DFT results

Calculations on LiGaCl4 [P21/c] (gap: G0W0) with the Bethe-Salpeter equation (on r2SCAN's bands, from G0W0's gap) yield a calculated photon energy of the first bright exciton (counted from G0W0's gap) of 6.34 eV.
Calculations on CsLa$_2$Te$_3$ [P-6m2, No. 187] with BEEF-vdW yield a calculated band gap of 0.00 eV.